{"formula": "the reaction NbBr4* → NbBr3* + Br* on Si-terminated NbSi2(10-12)", "xc": "RPBE//rev-vdW-DF2", "forward barrier E_a,fwd, referenced to the adsorbed reactant [eV]": 0.12}
{"formula": "the reaction NH2NH* → NHNH* + H* on Ru(0001)", "xc": "optB88-vdW//rev-vdW-DF2", "remark": "the same calculation in rev-vdW-DF2 missed its lab check", "forward barrier E_a,fwd, referenced to the adsorbed reactant [eV]": 1.27}